Simulation summary

Crystal & Space group & System & Functional & Remark & ¹⁸³W anisotropic HFCC (A∥ − A$_{iso}$)/2 [MHz] \\
\hline
α-Al2O3 & R-3c & interstitial W, charge +2, spin 1, about S6 symmetry, nucleus: W with 6 O at 2.08 Å and 2 Al at 2.31 Å, part of the defect and with the most spin & DD-PBE0 on HSE06 geometries & transition-metal guests' couplings missed their lab check; the orbital term is left out, and may be large; the isotropic part lacks core polarization & -9.96 \\
m-HfO$_2$ & - & tungsten–lanthanum complex (WHf–LaHf), charge -2, spin 3/2, about C1 symmetry, nucleus: W with 6 O at 2.03 to 2.20 Å, part of the defect and with the most spin & r²SCAN on HSE06 geometries & transition-metal guests' couplings missed their lab check; the orbital term is left out, and may be large; the isotropic part lacks core polarization; in a test radical the isotropic part was over 25% off the all-electron value & 1.67 \\
ordered Hf$_{0.5}$Zr$_{0.5}$O$_2$ & Pc & tungsten–gallium complex (WHf–GaHf), polar orthorhombic phase, Hf and Zr in alternate (001) planes, charge -1, spin 1, about C1 symmetry, nucleus: W with 7 O at 1.99 to 2.30 Å, part of the defect and with the most spin & PBEsol on HSE06 geometries & transition-metal guests' couplings missed their lab check; the orbital term is left out, and may be large; the isotropic part lacks core polarization & 9.23 \\